Computed values

Q: What does r²SCAN give for BaRh2IrGa4 (R-3m, rhombohedral)?
A: The reflectivity at 450 nm is 41 %, the reflectivity at 550 nm is 50 %, the reflectivity at 633 nm is 46 % and the reflectivity at 650 nm is 45 %.

Q: What does r²SCAN give for Ba2Au5Ge (Imm2, orthorhombic)?
A: The reflectivity at 450 nm is 45 %, the reflectivity at 550 nm is 47 %, the reflectivity at 633 nm is 48 % and the reflectivity at 650 nm is 48 %.

Q: What does r²SCAN give for Ba2Au6Ge (P-3m1, trigonal)?
A: The reflectivity at 450 nm is 50 %, the reflectivity at 550 nm is 60 %, the reflectivity at 633 nm is 59 % and the reflectivity at 650 nm is 59 %.

Task: estimate the r²SCAN result for Pd3AuGa4 (R3, rhombohedral).
Answer: reflectivity at 450 nm 58 %, reflectivity at 550 nm 62 %, reflectivity at 633 nm 61 % and reflectivity at 650 nm 61 %

Q: What does r²SCAN give for Ca2Pd12Si7 (P-3, trigonal)?
A: The reflectivity at 450 nm is 51 %, the reflectivity at 550 nm is 51 %, the reflectivity at 633 nm is 56 % and the reflectivity at 650 nm is 57 %.

Task: estimate the r²SCAN result for Pd4CuSb2 (P4/mmm).
Answer: reflectivity at 450 nm 29 %, reflectivity at 550 nm 42 %, reflectivity at 633 nm 57 % and reflectivity at 650 nm 59 %

Q: What does r²SCAN give for MgAu5As (P4/mmm, tetragonal)?
A: The reflectivity at 450 nm is 59 %, the reflectivity at 550 nm is 69 %, the reflectivity at 633 nm is 75 % and the reflectivity at 650 nm is 77 %.

Task: estimate the r²SCAN result for Sc2Pt4AlSi3 (P-4m2).
Answer: reflectivity at 450 nm 43 %, reflectivity at 550 nm 44 %, reflectivity at 633 nm 48 % and reflectivity at 650 nm 48 %